Simulation summary

TlGa2Cl8 [C2/m]
functional: r2SCAN+rVV10
formation energy: -1.25 eV per atom

LuScO2 [R-3m]
functional: r²SCAN
colour CIELAB (L*): 76
colour CIELAB (a*): -7
colour CIELAB (b*): 9
colour CIELAB (C*): 12